First-principles data

Formula & Space group & System & Method & Remark & Result \\
\hline
GeBiSbTe4 & - & sheet & HSE06 & doubtful & conduction band minimum below the vacuum level 4.2 eV \\
Mn₂FeNi & P2/m & under biaxial strain of +0.8% in the (001) plane & PBE & doubtful & computed energy gap 0.0 eV \\
B4P2AsSb & Pmm2 & +2% uniaxial strain along [001], other dimensions held & GLLB-SC & - & computed direct gap Eg,dir 1.196 eV \\
Rb2CrW5O18 & Cmmm & - & r2SCAN & - & maximum spin magnetic moment on a single atom 1.980 μ_B \\